At the r2SCAN+rVV10 level, MgCp2 adsorbed on chlorinated monoclinic HfO2(-111), with 2.3 terminal Cl and 6.9 bridging Cl per nm² (non-dissociative adsorption, θ = 0.76 nm⁻²) shows a shortest nonbonded distance from adsorbate C to surface Cl of 3.31 Å.
At the ωB97M-V//ωB97X-D3(BJ) level, the gas-phase dissociation TaMeCl → TaMe + Cl (remark: not checked against measurements; a ground state's spin is unsure) shows a bond dissociation energy at 0 K of 4.69 eV.
At the PBE0-D3(BJ)//ωB97X-D3(BJ) level, the gas-phase reaction WCl5 + cyclo[CH2SiH2CH2SiH2] → W(CH2SiH2CH2SiH2Cl)Cl4 (second reactant: a molecular model of a carbosilane ring of two Si; surface modeled: a low-k organosilicate) (remark: not checked against measurements; strong spin-orbit coupling is left out) shows a reaction enthalpy at 298 K of -113.2 kJ/mol.
At the rev-vdW-DF2 level, the band of the antisymmetric deformation of SiH3 bonded to Ge (4 modes per cell) at the reacting site after the step Si2H6(g) → SiH3* + SiH3* (at the two atoms of one dimer (bare Ge and bare Ge)) on H/Ge(001)-(2×1) (fully covered apart from the reacting sites) (cell area 2.6 nm²) (remark: not checked against measurements; the product may have lower forms) shows an infrared intensity (per cell, field normal to the surface) of 9.5 km/mol.
At the DD-r2SCAN level, Pt on Si's site in diamond cubic Si (Fd-3m) (in its lowest form at each charge) shows a relaxation volume (charge +2, Fermi level at the valence band top) of -0.8 Å³, a relaxation volume (charge +2, Fermi level at the conduction band bottom) of -6.2 Å³, a slope of the formation energy with tensile biaxial strain in the (001) plane (charge +2, Fermi level at the valence band top) of 6 meV/% and a slope of the formation energy with tensile strain under uniaxial stress along [110] (charge +2, Fermi level at the valence band top) of 3 meV/%.
According to transition-state theory on RPBE with r2SCAN+rVV10's prefactor, a single F adatom on Ag(111) (remark: the same calculation in r2SCAN+rVV10 missed its lab check on barriers; only a scale, as the barrier is under 3 kT) has a rate per path of hopping in the easiest direction (100 °C) of 2e+11 s⁻¹, a rate per path of hopping in the easiest direction (250 °C) of 4.6e+11 s⁻¹ and a rate per path of hopping in the easiest direction (400 °C) of 7.3e+11 s⁻¹.
According to r²SCAN, P on the W site at the (103)[010] symmetric tilt grain boundary in C11b WSi₂ (substitutional for W in the GB plane, 1.00 nm² per solute) (remark: not checked against measurements) has a segregation energy from a substitutional site in bulk WSi2 (negative if bound) of -0.91 eV.
At the r²SCAN level, an In atom (bonded to 5 O; 3.18 Å from the defect) at interstitial H (charge +1; as a hydroxyl; nearest metals Zn at 2.2 Å, Zn at 2.4 Å, Zn at 2.4 Å, Ga at 2.6 Å and Zn at 2.8 Å) in amorphous In-Ga-Zn oxide (In:Ga:Zn = 1:3:6) (remark: such values missed their lab check, which had only other elements; a learned potential made the glass; includes a lasting rearrangement of the glass) shows a quadrupole coupling C_Q of ¹¹⁵In of 259 MHz and a field-gradient asymmetry η of 0.58.